α-Al2O3 in R-3c, Si on Al's site next to interstitial O, charge 0, spin 1/2, about C1 symmetry, nucleus: Al with 6 O at 1.83 to 2.03 Å, 1.85 Å from the atom with the most spin | r²SCAN on HSE06 geometries (remark: this charge is never the stable one; the isotropic part lacks core polarization) | isotropic hyperfine parameter a for ²⁷Al -13.4 MHz | ²⁷Al anisotropic hyperfine constant b (A∥ = a + 2b) 0.71 MHz
2H-AlN, calcium-germanium pair (Ca<sub>Al</sub>–Ge<sub>Al</sub>), charge +1, spin 1/2, about C1 symmetry, nucleus: Al with 4 N at 1.86 to 1.90 Å, 1.9 Å from the atom with the most spin, the lower in isotropic coupling's size of 2 such | PBEsol on HSE06 geometries (remark: the isotropic part lacks core polarization) | isotropic hyperfine parameter a for ²⁷Al -19.7 MHz | ²⁷Al anisotropic hyperfine constant b (A∥ = a + 2b) 0.44 MHz